Formula  Space group  Functional  Result
Be4Cr3N7  R3, #146  r2SCAN meta-GGA  largest atomic moment 1.40 μB; magnetisation 0.47 T; size of the spin polarisation at Fermi level 100 %; lead of parallel spins over the best other order 45 meV per magnetic atom
strontium superoxide  I4/mmm, #139  DFT (PBE)  formation energy -1.10 eV per atom